a calculation of effective masses (r2SCAN on HSE06+D3's structure, without spin-orbit coupling) run on LuTeCl [Pmmn] finished: direction-averaged hole mass = 0.42 m_0, electron density-of-states effective mass = 1.65 m_0, electron effective mass in the lightest direction = 0.77 m_0, effective electron mass mn* in the direction of largest mass = 1.30 m_0, interband spacing to the next-higher band at the electron band edge = 0.00 eV, m*_DOS,h = 0.79 m_0
r2SCAN, averaged at 300 K run on LiCaFeN₂ [C2/m] finished: direction-averaged hole mass = 2.74 m_0
r2SCAN, averaged at 300 K run on HgAs₂O₆ [P3̄1m] finished: direction-averaged hole mass = 1.05 m_0
r2SCAN+rVV10, averaged at 300 K run on CaIn₂As₂ [P6₃/mmc] finished: direction-averaged hole mass = 0.134 m_0
a calculation of effective masses (r2SCAN on HSE06+D3's structure, without spin-orbit coupling) run on CaSnI4 [Pmm2] finished: direction-averaged hole mass = 0.54 m_0, electron density-of-states effective mass = 1.10 m_0, electron effective mass in the lightest direction = 0.09 m_0, effective electron mass mn* in the direction of largest mass = 23.58 m_0, interband spacing to the next-higher band at the electron band edge = 1.35 eV, m*_DOS,h = 0.86 m_0
r2SCAN, averaged at 300 K run on Tl₃VO₄ [P6₃] finished: direction-averaged hole mass = 1.48 m_0
a calculation of effective masses (r2SCAN on HSE06's structure, without spin-orbit coupling) run on ordered LiMg₀.₅Zn₀.₅Sb [Pmc2₁] finished: direction-averaged hole mass = 0.25 m_0, electron density-of-states effective mass = 0.49 m_0, electron effective mass in the lightest direction = 0.22 m_0, effective electron mass mn* in the direction of largest mass = 0.34 m_0, interband spacing to the next-higher band at the electron band edge = 0.31 eV, m*_DOS,h = 0.58 m_0
r2SCAN+U, averaged at 300 K run on In₅Cr₃O₁₂ [I2₁3] finished: direction-averaged hole mass = 34.14 m_0
r2SCAN, averaged at 300 K run on Li2CaGeO4 [I-42m] finished: direction-averaged hole mass = 2.86 m_0
r2SCAN+D4, averaged at 300 K run on Li₆BAs₃ [R3̄c] finished: direction-averaged hole mass = 0.98 m_0
r2SCAN, averaged at 300 K run on KNbO₂ [P6₃/mmc] finished: direction-averaged hole mass = 0.65 m_0
r2SCAN+rVV10, averaged at 300 K run on Zn2SeCl2 [I-4m2] finished: direction-averaged hole mass = 0.86 m_0